{"compound": "wurtzite aluminium nitride", "system": "P incorporated on the N sublattice (P(N)), charge +1, spin 1/2, about C3v symmetry, nucleus: Al with 3 N at 1.85 to 1.88 Å and 1 P at 2.22 Å, 2.22 Å from the atom with the most spin, mean of 3 alike", "method": "PBEsol on HSE06 geometries", "remark": "the isotropic part lacks core polarization", "a_iso(²⁷Al) [MHz]": -9.24, "b(²⁷Al) = (A_∥ − A_iso)/2 [MHz]": 1.35}